{"compound": "Cu2Al3", "space_group": "P-3m1", "system": "point defect Sn_Al (6-fold site), on 1 of 18 sublattice sites", "method": "r²SCAN", "mean density of states in a window of roughly ±0.4 eV centred on E_F [states/eV per atom]": 0.243}
{"compound": "ScZrS3", "space_group": "P-6c2", "method": "PBEsol", "mean density of states in a window of roughly ±0.4 eV centred on E_F [states/eV per atom]": 0.280, "G_Hill [GPa]": 38.35, "aggregate Young's modulus Y (VRH) [GPa]": 90.03, "elastic constant C11 [GPa]": 75.28, "elastic constant C12 [GPa]": 25.60, "elastic constant C13 [GPa]": 16.44}